First-principles data

Task: estimate the DFT (PBEsol) result for InN [P63/mmc] (remark: doubtful).
Answer: VRH shear modulus G 41.47 GPa, E_VRH 114.8 GPa and Poisson's ratio (Hill) 0.385

Task: estimate the r2SCAN meta-GGA result for sperrylite (PtAs2).
Answer: VRH shear modulus G 98.59 GPa, E_VRH 243.7 GPa, C11 333.6 GPa, C12 64.01 GPa and C44 79.83 GPa